- tetragonal AlPdRhZn in P4mm, No. 99, silver on the rhodium site (Ag_Rh), sublattice concentration 1/8: HSEsol density of states within about 0.4 eV of the Fermi level 0.262 states/eV per atom